Computed values

According to HISS + transition-state theory with a kT/h prefactor, a Ga dangling-bond centre with two As and one O neighbours near the interface of Al₂O₃ and cation-terminated In₀.₅Ga₀.₅As(001) (0.5 Å into the In0.5Ga0.5As from interface 2, the lower cation-terminated (001) face of In0.5Ga0.5As against Al2O3, total charge 0, reaction: Ga-H → bare Ga + H on a nearby anion) (remark: one path at one site in one model; the products have a lower arrangement; not checked against measurements) has a log10 of the backward rate constant in s⁻¹, including ZPE correction, at 125 °C of 9.7 and a log10 of the backward rate constant in s⁻¹, including ZPE correction, at 400 °C of 11.2.
At the optB88-vdW on rev-vdW-DF2 geometries level, an ordered monolayer of the thiol C6HF5S (R-SH → RS* + ½ H2, R = pentafluorophenyl) on pristine Ta(110) (3.26 molecules per square nanometre, with 2 in the computational cell) (remark: not checked against measurements; a ring has leant over, and binds through its carbons) shows an energy of reaction per attached molecule starting from the unfunctionalised substrate and the gas (negative if downhill) of -3.28 eV.
According to r2SCAN, the C–vacancy complex (C_As–v_As) in cubic aluminum arsenide (charge +2, Cs symmetry, local vibrational mode: the 3rd highest of 8, mainly a stretch of Al-C) (remark: the structure may be metastable in r2SCAN) has a mode kinetic energy fraction on the defect C of 0.81, a mode kinetic energy fraction on Al at 2.04 Å from the defect's C of 0.12, a mode kinetic energy fraction on Al at 1.95 Å from the defect's C of 0.03, a fractional contribution to the mode's kinetic energy from the larger contributor of 2 aluminum atoms 2.03 Å from the defect's carbon of 0.02, a proportion of the vibrational mode's kinetic energy carried by an Al neighbour 2.03 Å away from the C of the defect (lesser share of 2 such neighbours) of 0.02 and a vibration angle of the defect's C atom from a ⟨111⟩ direction of 6 °.
At the optB86b-vdW on r²SCAN geometries level, Au migration by the vacancy mechanism in Ti2AlC in P63/mmc (on Al's site, paired with a vacancy of Al) (remark: not checked against measurements) shows a solute–vacancy binding energy (positive = attractive) of 0.20 eV.
At the r²SCAN ΔSCF on r²SCAN+rVV10 geometries level, a C atom (in C6H6N; bonded to H and 2 C; one of 5 alike) of the adsorbed product of the step OH* + aniline → NHPh* + H2O on hydroxylated wurtzite ZnO(0001), with 5.6 bridging OH per nm² (coverage 0.92 per nm²) (remark: not checked against measurements; the slab has an unscreened polarization field; the product may have lower forms) shows a core-level C 1s binding-energy shift (relative to C bonded to H and 2 C in gaseous aniline, C-C 1.39 to 1.40 Å) of -2.42 eV, an initial-state part of the C 1s shift (relative to C bonded to H and 2 C in gaseous aniline, C-C 1.39 to 1.40 Å) of -1.10 eV and a final-state (screening) part of the C 1s shift (relative to C bonded to H and 2 C in gaseous aniline, C-C 1.39 to 1.40 Å) of -1.32 eV.
According to r²SCAN ΔSCF on HSE06 geometries, a Si atom (bonded to 4 N at 1.67 to 1.90 Å; 3.3 Å from the defect's centre; 2.4 Å into the amorphous Si3N4 from the interface) at a Si dangling bond (backed by three N) with Al in place of the Si (charge +2; 1.4 Å into the amorphous Si3N4 from the interface) in a stack of SiO2 on Si3N4 (remark: atoms' shifts narrowly missed their lab check; one small model of the interface; atoms move off their sites; a final state kept from drawing electrons into an empty level; the frozen core made Si's shifts 12% too large in test molecules) has a Si 2p core-level shift (CLS) referenced to the same atom in the defect-free cell of 1.37 eV.
According to PW6B95-D3(BJ)//ωB97X-D3(BJ), the gas-phase ligand-exchange reaction AlF₃ + SiH(CH₃)₃ → AlHF₂ + SiF(CH₃)₃ (remark: not checked against measurements; the saddle lies below the separated products) has an activation enthalpy at 298 K relative to the separated reactants on the singlet surface of 2.5 kJ mol⁻¹.
At the rev-vdW-DF2 level, the band of the antisymmetric Ti-Cl stretch of Cl bonded to Ru and Ti (one mode per cell) at the reacting site before the step TiCl2* → TiCl* + Cl* (earlier: TiCl4 dissociates at its bond to Cl, then the fragment gives Cl to the face) on bare Ru(0001) surface (computational cell 1.0 nm² in area) shows a mean internuclear distance r of the bonds taking part in the stretch of 2.335 Å.
At the ωB97X-D3(BJ) level, the reactant complex of the gas-phase ligand exchange WH(O)Cl3 + BH3 → WH2(O)Cl2 + BH2Cl (singlet) shows a length of the W–Cl bond that is cleaved in the reaction of 2.26 Å, a W-Cl MBO (bond broken on reaction) of 1.21, a length of the B–H bond that is cleaved in the reaction of 1.36 Å, a B-H MBO (bond broken on reaction) of 0.43, a distance between the W and H atoms that become bonded in the reaction of 1.88 Å and a Mayer bond order (MBO) of the W–H bond created during the reaction of 0.50.
At the r2SCAN level, an O atom (bonded to 1 In and 2 Ga; 3.08 Å from the defect) at an O vacancy (charge 0; the missing O was bonded to 2 In and 2 Ga; nearest metals Ga at 1.3 Å, In at 1.9 Å, In at 2.2 Å, Ga at 2.6 Å and Ga at 3.6 Å) in a-In-Ga-O (cation ratio In:Ga = 1:1) (remark: such values missed their lab check; a learned potential made the glass) shows a ¹⁷O QCC (C_Q) of 6.23 MHz and an asymmetry parameter η of the electric field gradient tensor of 0.28.
At the r2SCAN level, an O atom (bonded to 3 In and 1 Zn; 2.57 Å from the defect) at an O vacancy with one H 3.7 Å away (charge -1; as H on metal; the missing O was bonded to 4 In; the metals nearest to the vacant site are Ga at 1.7 Å, In at 1.7 Å, In at 1.8 Å, In at 3.2 Å and Zn at 3.6 Å) in amorphous mixed oxide of indium, gallium and zinc in the atomic proportions 4:1:1 (remark: such values missed their lab check; a learned potential made the glass; it may ionize in a larger cell; metals trap two of the electrons, and in HSE06 such forms are almost never as stable as charge +1) shows a ¹⁷O QCC (C_Q) of 1.44 MHz and an asymmetry parameter η of the electric field gradient tensor of 0.60.
According to HSE06, Hf on Si's site next to S on O's site in alpha-quartz SiO2 in P3221 (charge +1, spin 1/2, about C1 symmetry, nucleus: O with 2 Si at 1.60 to 1.62 Å, 3.05 Å from the atom with the most spin, the higher in isotropic coupling's size of 2 such) has a principal component of A(¹⁷O) with the smallest absolute value of -0.04 MHz, a ¹⁷O HFC principal value Aii (second largest in magnitude) of -0.16 MHz, a ¹⁷O HFC principal value Aii (greatest in magnitude) of -6.56 MHz and a core spin-polarisation contribution to A_iso(¹⁷O) of 1.56 MHz.
At the r2SCAN level, cleavage along the (110) plane of diplatinum silicide in I4/mmm (cleaved between atomic layers 1.39 Å apart, one surface Pt-terminated and the other Si-terminated) shows a rigid decohesion energy at an opening of 0.15 Å of 0.162 J/m^2, a rigid decohesion energy at an opening of 0.3 Å of 0.549 J/m^2, a rigid decohesion energy at an opening of 0.38 Å of 0.799 J/m^2, a rigid decohesion energy at an opening of 0.45 Å of 1.018 J/m^2, a rigid decohesion energy at an opening of 0.6 Å of 1.470 J/m^2 and a rigid decohesion energy at an opening of 0.8 Å of 2.017 J/m^2.
According to optB88-vdW//rev-vdW-DF2, CHCHCH adsorbed on Rh(100) (remark: the same calculation in rev-vdW-DF2 missed its lab check) has a formation energy referenced to gas-phase CH₄ and H₂ of 2.23 eV.
At the r2SCAN level, an O atom (bonded to 2 Ga and 1 Zn at 1.87 to 1.96 Å) in amorphous Ga-Zn oxide (Ga:Zn = 2:1) (defect-free, quenched sample 4) (remark: such values missed their lab check; a learned potential made the glass) shows a ¹⁷O QCC (C_Q) of 5.17 MHz and an asymmetry parameter η of the electric field gradient tensor of 0.25.
According to PBE0-D3(BJ)/SMD//B3LYP-D4, the aqueous oxidation of the SiH₂-Si back bond at an edge site of an H-capped Si10 cluster modelling silicon (100), by H₂O₂ with F⁻ (extra explicit H2O: 3, etchant: 1 M and preassociated, oxidation: multistep) (remark: this method missed its lab check) has a Gibbs energy change ΔG for forming the prereaction complex from the separated reactants at 25 °C of 21.3 kJ mol⁻¹, a Gibbs energy change at 25 °C on going from the separated reactants to transition state 1 (Si-O formation accompanied by 2 H transfers) of 68.9 kJ mol⁻¹, a G_rel of the intermediate (adduct, 25 °C, separated reactants as reference) of 67.2 kJ mol⁻¹, a Gibbs free energy of TS2 (Si–O formation, Si–Si and O–O cleavage, H transfer) relative to the separated reactants at 25 °C of 92.2 kJ mol⁻¹ and a ΔGPC relative to isolated reactants (T = 25 °C) of -427.7 kJ mol⁻¹.